Simulation summary

According to r²SCAN, La3Au4Al2 (C2/m) has a reflectance (450 nm) of 49 %, a reflectance (550 nm) of 55 %, a reflectance (633 nm) of 59 % and a reflectance (650 nm) of 59 %.